Sc2Zr2Ag in I4/mmm, (110) surface, 4.5 Å film by r²SCAN => E_vac − EF 3.48 eV
MgMnGe, (100) slab, ca. 8 Å thick, outermost magnesium exchanged for zinc by GGA-PBEsol => E_vac − EF 4.38 eV
cubic Sc2IrCo in #225, (110) surface, d_slab = 8.9 Å by BEEF-vdW (remark: doubtful) => E_vac − EF 4.17 eV
InGaSeTe, Pb-for-In substitution in a sheet, 1 out of 9 by r²SCAN+rVV10 (remark: doubtful) => E_vac − EF 4.44 eV
tetragonal Cu5GaAl2 in #139, (100) surface, d_slab = 4.2 Å by GGA-PBEsol => E_vac − EF 4.78 eV
Ca4Rh2Zn3 in C2/m, (001) surface, 13.1 Å film by GGA-PBEsol => E_vac − EF 2.81 eV
monoclinic wolframite-type CuWO4 in P2/c, (001) surface, 10.0 Å film by AM05 (remark: not the ground state; doubtful) => E_vac − EF 7.15 eV
rhombohedral Pd3Se2 in #155, (0001) surface, d_slab = 5.2 Å by HSE => E_vac − EF 5.46 eV
ZrNb2N in P4/nmm, (100) surface, 8.2 Å film by r²SCAN+SOC => E_vac − EF 3.35 eV
monoclinic Hf2TiC2 in #12, (100) surface, d_slab = 9.5 Å by r²SCAN => E_vac − EF 3.00 eV
NdIrSi3 in I4mm, (100) surface, 6.3 Å film by GGA-PBEsol => E_vac − EF 4.16 eV
MnAuAg in I4mm, (110) surface, 11.7 Å film by HSE => E_vac − EF 4.39 eV